1. an isolated pair of neutral O and Cl atoms, lowest electronic state found, classical scattering by the repulsive part of the potential, by centre-of-mass energy: scalar-relativistic MP2 (remark: not checked against measurements) momentum-transfer cross section (at 100 eV) 2.01 Å², momentum-transfer cross section (at 300 eV) 1.20 Å², momentum-transfer cross section (at 1000 eV) 0.505 Å², momentum-transfer cross section (at 3000 eV) 0.200 Å²
2. a-InGaZnO4 (cooling rate 3 K/ps), O atom (bonded to 2 Ga and 1 Zn; 2.77 Å from the defect) at an O vacancy holding one H (charge +1; as H on metal; the missing O was bonded to 1 In, 1 Ga and 2 Zn; nearest metals Ga at 1.9 Å, Zn at 2.1 Å, Zn at 2.5 Å, In at 2.6 Å and Ga at 3.5 Å): r²SCAN (remark: such values missed their lab check; a learned potential made the glass) quadrupole coupling C_Q of ¹⁷O 4.35 MHz, field-gradient asymmetry η 0.77
3. reaction 2 NiCp(NO)(g) + 10 Al(CH3)2Cl(g) → Ni2Al3(s) + 2 AlCp(g) + 5 Al(CH3)Cl2(g) + 2 HCN(g) + 2 CO(g) + 5 H2(g) + 11 CH3(g): RPBE//rev-vdW-DF2 (remark: this method missed its lab check, putting depositions too far uphill) electronic reaction energy 20.59 eV, reaction free energy with each gas at 1 bar (200 °C) 9.71 eV, reaction free energy with each gas at 1 bar (300 °C) 7.87 eV, reaction free energy with each gas at 1 bar (400 °C) 6.03 eV
4. shorted MIM capacitor with a wurtzite Al0.67Sc0.33N(0001) dielectric and Pt(111) electrodes, 8 cation planes thick, ordered alloy with zigzag chains of the rarer cation, fcc Pt strained to fit the film, single domain, with 1 N added for each outermost cation at its top interface, polarized toward the top interface: HSE06 band edges on the r2SCAN+rVV10 line-up (remark: this method missed its lab check) electron barrier (interface that the polarization points away from) 2.10 eV, electron barrier (interface that the polarization points toward) 2.08 eV, hole barrier (interface that the polarization points away from) 2.05 eV, hole barrier (interface that the polarization points toward) 2.06 eV
5. α-cristobalite SiO2(101) surface with a single-silanol density of 4.9 nm⁻², reaction O-SiMe3* + InMe3 → O-InMe2* + SiMe4 (inhibitor's displacement; following O-H* + SiMe3(NMe2) → O-SiMe3* + HNMe2; the grafted Si is bonded to one O of the surface), 1.63 nm² supercell: transition-state theory on ωB97M-V//r2SCAN+rVV10 (remark: not checked against measurements) log10 of the rate constant of crossing the barrier in s⁻¹ (from the adsorbed state, 100 °C) -18.2, log10 of the rate constant of crossing the barrier in s⁻¹ (from the adsorbed state, 200 °C) -11.7, log10 of the rate constant of crossing the barrier in s⁻¹ (from the adsorbed state, 300 °C) -7.4, log10 of the rate constant of crossing the barrier in s⁻¹ (from the adsorbed state, 400 °C) -4.4
6. Si, B-Te pair (B_{Si}–Te_{Si}), charge 0, Cs but nearly C3v symmetry, atom: the defect's B, with 3 Si and 1 Te as neighbours: r²SCAN (remark: a nearby empty level may soften the modes too much) single-atom (Einstein) wavenumber (stiffest axis, with all other atoms held) 594 cm-1, single-atom (Einstein) wavenumber (middle axis, with all other atoms held) 581 cm-1, single-atom (Einstein) wavenumber (softest axis, with all other atoms held) 371 cm-1
7. ring opening of adsorbed cyclo[CCHCHCHCH] to CHCHCHCHC* on Ru(10-15): harmonic transition-state theory on rev-vdW-DF2 (remark: this method missed its lab check on barriers) log10 of the forward rate constant in s⁻¹ (200 °C) 5.3, log10 of the forward rate constant in s⁻¹ (300 °C) 6.6, log10 of the forward rate constant in s⁻¹ (400 °C) 7.5, log10 of the backward rate constant in s⁻¹ (300 °C) 4.5
8. vapor-phase elimination of atomic H from CH2OH to give HOCH, parent molecule: hydroxymethyl radical: PBE0-D3(BJ)//ωB97X-D3(BJ) (remark: not checked against measurements) bond dissociation energy at 0 K 3.67 eV